Simulation summary

[DFT (r2SCAN)] Al1 In6 (space group C2/m, no. 12), neutral H in an interstitial position (Hᵢ), 35-atom simulation cell, Al-rich chemical potentials (remark: doubtful: it includes the strain energy of another functional's geometry): formation energy E_f = 0.9 eV
[DFT (PBEsol)] NiS (nickel(II) sulfide) (space group P4₂/mmc, no. 131), (101) slab, 14.2 Å thin film: mean nearest-neighbor separation = 2.120 angstrom, height difference between the highest and lowest nuclei in the film = 12.35 angstrom, min. internuclear distance = 2.031 angstrom
[DFT (LDA)] Al1 Ga2 Li3 S3 Se3 (space group Cm, no. 8), (010) slab, 11.0 Å thin film (remark: doubtful: it includes the strain energy of another functional's geometry): surface energy = 0.4 J m⁻²
[DFT (LDA)] FeB-type titanium monosilicide (space group Pnma, no. 62): electronic density of states near the Fermi level (within about 0.2 eV) = 0.295 states/eV per atom
[r2SCAN+D3(BJ)] NbMoS2Se2 (space group P-6m2), P substituting for S, 1 in 8: cell parameter a = 3.325 angstrom, c lattice constant = 12.45 angstrom, ⟨dNN⟩ (dopant site, 3-fold coordination) = 2.446 angstrom, change in average atomic volume = -0.054 %
[revTPSS] InP (indium phosphide), (110) slab, 6.3 Å thin film: valence band maximum below the vacuum level = 5.2 eV; vs measured: ionisation energy 5.69 eV ((110) face, photothreshold)
[DFT (r2SCAN)] In1 N2 Sc1 (space group P3m1, no. 156): calculated widest gap in the density of states around EF = 1.792 eV, calculated E_gap (HOMO-LUMO) = 1.792 eV
[PET-MAD-S 1.6 (machine-learned potential)] Nb1 S1 Se1 (space group P6₃mc, no. 186) (remark: doubtful: it includes the strain energy of another functional's geometry): formation energy from the elements = -1.1 eV atom⁻¹
[PET-OMAD-S (machine-learned potential)] Pt3 S3 Se1 Te2, free-standing 2D crystal (remark: doubtful: the cell and its end members may not have kept one structure): mixing enthalpy ΔH_mix with respect to PtSSe and PtSTe in the same 2D structure = 0.886 meV/atom
[hybrid DFT (HSE06)] CdTe (cadmium telluride), neutral Cd-on-Te antisite (CdTe), 32-site supercell: largest local spin magnetic moment μ_spin = 0.161 Bohr magnetons
[PBE+D3] Al1 As1 Ga4 P1 Sb3 (space group P1, no. 1) (remark: doubtful: it includes the strain energy of another functional's geometry): formation energy from the elements = -0.2 eV atom⁻¹
[DFT (r2SCAN)] As3 Ga2 In2 P1 (space group R3m, no. 160), Ge-on-As substitution (GeAs) (next to 1 Ga and 3 In), 16.7% Ge-doped (remark: doubtful): cell spin magnetic moment = 0.307 Bohr magnetons, largest local spin magnetic moment μ_spin = 0.111 Bohr magnetons